crystal	symmetry	theory	bulk modulus under hydrostatic pressure [GPa]
MoSBr	F-43m	r²SCAN+rVV10, under hydrostatic pressure	64
VNa$_2$CsO$_4$	I$\bar{4}$2m	r²SCAN, under hydrostatic pressure	45
Sr2MnO4	I4/mmm	r²SCAN, under hydrostatic pressure	139
Ca$_2$H$_{13}$B$_3$	P1	r²SCAN, under hydrostatic pressure	15
BaMnSi	P4/nmm	r²SCAN, under hydrostatic pressure	24
Ag$_2$Sr$_4$C$_6$Se$_5$	P321	r²SCAN+rVV10, under hydrostatic pressure	55
Ba2EuMoO6	Fm-3m	r²SCAN, under hydrostatic pressure	128
SnGa$_3$Mn$_5$Ti	Cm	r²SCAN+rVV10, under hydrostatic pressure	84